formula, space group, case, functional, result
CrMo2N, P63/mmc, -, DFT-r2SCAN, unit-cell parameter a 2.847 Å; c lattice constant 14.62 Å; volumetric mass density 8.348 g cm⁻³; average distance from each atom to its closest neighbor 2.310 Å
Ca2Cu3Ge2P2Pd, C2, +0.8% biaxial strain in the (001) plane, DFT-r2SCAN, unit-cell parameter a 5.785 Å; lattice constant b 10.17 Å; c lattice constant 5.708 Å; volumetric mass density 5.780 g cm⁻³; average distance from each atom to its closest neighbor 2.532 Å; minimum distance from Cu to its nearest neighbors 2.378 Å